First-principles data

Within r²SCAN+rVV10, a single Ir adatom on TiN(111), with a full layer of NH in the places of the next N (unreacted with the surface) (remark: this method missed its lab check; rests on an intact structure that is metastable against reacting with the surface; an idealized termination) is found to have a −E_ads, relative to the free atom (positive for stable adsorption) of 3.00 eV.
Within HSE06+D3(BJ)//r²SCAN+rVV10, a single Bi adatom on monolayer h-BN (unreacted with the surface) (remark: the same calculation in r2SCAN+rVV10 missed its lab check) is found to have a −E_ads, relative to the free atom (positive for stable adsorption) of 0.27 eV.
a single Ru adatom on α-cristobalite SiO2(101) with 4.9 single silanols per nm² (unreacted on the surface) was studied in r²SCAN+rVV10 (remark: this method missed its lab check; may include a change of the surface itself; rests on an intact structure that is metastable against reacting with the surface), where its −E_ads, relative to the free atom (positive for stable adsorption) equals 0.76 eV.
an isolated Cu atom on 2×1-reconstructed Si(100) with each dimer atom capped by one H (unreacted on the surface) was studied in r²SCAN+rVV10 (remark: this method missed its lab check; an atom lies within the surface), where its −E_ads, relative to the free atom (positive for stable adsorption) equals 2.24 eV.
Within r²SCAN+rVV10, a single Ta adatom on a free monolayer of MoS2, with one top S in 16 missing (unreacted on the surface) (remark: this method missed its lab check) is found to have a −E_ads, relative to the free atom (positive for stable adsorption) of 6.28 eV.
Within r²SCAN+rVV10, a single Ni adatom on hydroxylated α-Al2O3(0001), with 15.3 bridging OH per nm² (unreacted on the surface) (remark: this method missed its lab check) is found to have a −E_ads, relative to the free atom (positive for stable adsorption) of 1.21 eV.
an isolated Ir adatom on Mo(110) (unreacted on the surface) was studied in GGA-PBEsol (remark: the same calculation in r2SCAN+rVV10 missed its lab check), where its −E_ads, relative to the free atom (positive for stable adsorption) equals 8.13 eV.
Within rev-vdW-DF2, an individual Rh atom on an uncovered MgO(100) substrate (unreacted on the surface) (remark: the same calculation in r2SCAN+rVV10 missed its lab check) is found to have a −E_ads, relative to the free atom (positive for stable adsorption) of 1.72 eV.
Within r²SCAN+rVV10, a single Sn adatom on Ru(0001), with a quarter layer of O in hcp hollows (2×2) (unreacted on the surface) (remark: this method missed its lab check; the slab's magnetism may be an artefact) is found to have a −E_ads, relative to the free atom (positive for stable adsorption) of 4.26 eV.
an isolated Rh atom on a single WS2 layer (unreacted on the surface) was studied in GGA-PBEsol (remark: the same calculation in r2SCAN+rVV10 missed its lab check), where its −E_ads, relative to the free atom (positive for stable adsorption) equals 3.57 eV.
a single Cu adatom on θ-TaN(0001), with a full layer of NH in the places of the next N (unreacted with the surface) was studied in RPBE (remark: the same calculation in r2SCAN+rVV10 missed its lab check; an idealized termination), where its −E_ads, relative to the free atom (positive for stable adsorption) equals 0.83 eV.
a single W adatom on β-Si3N4(0001) with 6.0 Si-H and 6.0 NH per nm² (reacted surface configurations included) was studied in HSE06+D3(BJ)//r²SCAN+rVV10 (remark: the same calculation in r2SCAN+rVV10 missed its lab check; it reacts with the surface, and a lower structure may well be missing), where its −E_ads, relative to the free atom (positive for stable adsorption) equals 2.02 eV.
Within HSE06+D3(BJ)//r²SCAN+rVV10, a single Mn adatom on bare GaN(10-10) (unreacted with the surface) (remark: the same calculation in r2SCAN+rVV10 missed its lab check) is found to have a −E_ads, relative to the free atom (positive for stable adsorption) of 2.24 eV.
an individual Ti atom on an uncovered GaAs(110) substrate (reacted surface configurations included) was studied in rev-vdW-DF2 (remark: the same calculation in r2SCAN+rVV10 missed its lab check; it reacts with the surface, and a lower structure may well be missing), where its −E_ads, relative to the free atom (positive for stable adsorption) equals 4.03 eV.
Within GGA-PBEsol, one Sb atom on an otherwise adsorbate-free monoclinic HfO2(-111) slab (unreacted on the surface) (remark: the same calculation in r2SCAN+rVV10 missed its lab check) is found to have a −E_ads, relative to the free atom (positive for stable adsorption) of 1.27 eV.
a single Ir adatom on clean tetragonal W2N(001) (β-Mo2N structure) (reacted surface configurations included) was studied in GGA-PBEsol (remark: the same calculation in r2SCAN+rVV10 missed its lab check; it reacts with the surface, and a lower structure may well be missing; the surface is metastable, as it has a lower form), where its −E_ads, relative to the free atom (positive for stable adsorption) equals 8.27 eV.
an individual Ti atom on an uncovered AlN(10-10) substrate (unreacted on the surface) was studied in rev-vdW-DF2 (remark: the same calculation in r2SCAN+rVV10 missed its lab check), where its −E_ads, relative to the free atom (positive for stable adsorption) equals 4.04 eV.
Within GGA-PBEsol, an individual Ru atom on an uncovered ZrN(100) substrate (unreacted on the surface) (remark: the same calculation in r2SCAN+rVV10 missed its lab check) is found to have a −E_ads, relative to the free atom (positive for stable adsorption) of 5.37 eV.
Within r²SCAN+rVV10, an isolated Sn adatom on Cu(111) (unreacted on the surface) (remark: this method missed its lab check) is found to have a −E_ads, relative to the free atom (positive for stable adsorption) of 3.61 eV.
an isolated Nb adatom on W(110) (unreacted on the surface) was studied in RPBE (remark: the same calculation in r2SCAN+rVV10 missed its lab check), where its −E_ads, relative to the free atom (positive for stable adsorption) equals 5.99 eV.
an adsorbed Sn monomer on graphene (unreacted on the surface) was studied in rev-vdW-DF2 (remark: the same calculation in r2SCAN+rVV10 missed its lab check; the program warned about an electronic state), where its −E_ads, relative to the free atom (positive for stable adsorption) equals 0.49 eV.
a single Ni adatom on monolayer MoSe2 (unreacted with the surface) was studied in r²SCAN+rVV10 (remark: this method missed its lab check), where its −E_ads, relative to the free atom (positive for stable adsorption) equals 2.84 eV.
Within r²SCAN+rVV10, a single In adatom on monolayer WSe2 (unreacted with the surface) (remark: this method missed its lab check) is found to have a −E_ads, relative to the free atom (positive for stable adsorption) of 0.91 eV.